Task: estimate the PBEsol result for a (110) slab of L10 CoNi (6.9 Å film).
Answer: average nearest-neighbour interatomic distance 2.365 Å, z_max − z_min of the slab's atomic positions 5.046 Å and minimum atomic pair distance r_min 2.350 Å

Q: What does r2SCAN give for the (010) surface of RbKAu2 (Amm2) (14.1 Å film)?
A: The average nearest-neighbour interatomic distance is 3.074 Å, the z_max − z_min of the slab's atomic positions is 11.87 Å and the minimum atomic pair distance r_min is 2.743 Å.

Task: estimate the PBEsol result for a (10-11) slab of Co6Ge6Li (P6/mmm, no. 191) (3.7 Å film).
Answer: average nearest-neighbour interatomic distance 2.299 Å, z_max − z_min of the slab's atomic positions 4.181 Å and minimum atomic pair distance r_min 2.249 Å

Task: estimate the r2SCAN result for the (010) surface of NiCu2Al2 (Cm) (5.3 Å film).
Answer: average nearest-neighbour interatomic distance 2.457 Å, z_max − z_min of the slab's atomic positions 3.515 Å and minimum atomic pair distance r_min 2.413 Å

Task: estimate the r2SCAN result for a (10-10) slab of Al4CoIrRh2 (R-3m, no. 166) (4.8 Å film).
Answer: average nearest-neighbour interatomic distance 2.476 Å, z_max − z_min of the slab's atomic positions 3.686 Å and minimum atomic pair distance r_min 2.437 Å

Task: estimate the r2SCAN result for a (311) slab of InPd3 (Pm-3m, no. 221) (3.6 Å film).
Answer: average nearest-neighbour interatomic distance 2.705 Å, z_max − z_min of the slab's atomic positions 2.345 Å and minimum atomic pair distance r_min 2.669 Å

Q: What does r2SCAN give for a (010) slab of BiGaSr (Pnma, no. 62) (9.7 Å film)?
A: The average nearest-neighbour interatomic distance is 2.945 Å, the z_max − z_min of the slab's atomic positions is 7.894 Å and the minimum atomic pair distance r_min is 2.670 Å.

Task: estimate the PBEsol result for a (100)-oriented slab of AlAu6Pd2 (about 14 Å thick (on the ordered crystal's own axes), with Pt for the outermost Au).
Answer: average nearest-neighbour interatomic distance 2.622 Å, height difference Δz between the highest and lowest atoms 12.14 Å and nearest-neighbour separation between a substitutional atom and the host film 2.443 Å

Q: What does r2SCAN give for a (001) slab of CuPd8Si2 (Immm, no. 71) (11.4 Å film)?
A: The average nearest-neighbour interatomic distance is 2.488 Å, the z_max − z_min of the slab's atomic positions is 9.639 Å and the minimum atomic pair distance r_min is 2.373 Å.

Q: What does HSE06 give for a (10-10) slab of As2LaLi3 (P-3m1, no. 164) (18.7 Å film)?
A: The average nearest-neighbour interatomic distance is 2.633 Å, the z_max − z_min of the slab's atomic positions is 17.55 Å and the minimum atomic pair distance r_min is 2.385 Å.

Q: What does r2SCAN give for a (001) slab of Cu8Ni (I4/mmm, no. 139) (5.3 Å film)?
A: The average nearest-neighbour interatomic distance is 2.477 Å, the z_max − z_min of the slab's atomic positions is 3.518 Å and the minimum atomic pair distance r_min is 2.461 Å.

Task: estimate the r2SCAN result for a (110) slab of C4NbTa2Ti (P4/mmm, no. 123) (8.8 Å film).
Answer: average nearest-neighbour interatomic distance 2.117 Å, z_max − z_min of the slab's atomic positions 6.771 Å and minimum atomic pair distance r_min 2.033 Å

Task: estimate the r2SCAN result for a (110) slab of AgInPtSc (F-43m, no. 216) (7.0 Å film).
Answer: average nearest-neighbour interatomic distance 2.762 Å, z_max − z_min of the slab's atomic positions 5.246 Å and minimum atomic pair distance r_min 2.705 Å

Q: What does r2SCAN give for a (100) slab of C4MoW3 (Imm2, no. 44) (4.3 Å film)?
A: The average nearest-neighbour interatomic distance is 2.078 Å, the z_max − z_min of the slab's atomic positions is 2.720 Å and the minimum atomic pair distance r_min is 2.035 Å.

Q: What does r2SCAN give for a (100) slab of AlGeTa4 (I422, no. 97) (12.5 Å film)?
A: The average nearest-neighbour interatomic distance is 2.624 Å, the z_max − z_min of the slab's atomic positions is 10.46 Å and the minimum atomic pair distance r_min is 2.556 Å.

Q: What does r2SCAN give for a (001) slab of NSc2 (I41/amd, no. 141) (9.5 Å film)?
A: The average nearest-neighbour interatomic distance is 2.204 Å, the z_max − z_min of the slab's atomic positions is 7.422 Å and the minimum atomic pair distance r_min is 2.181 Å.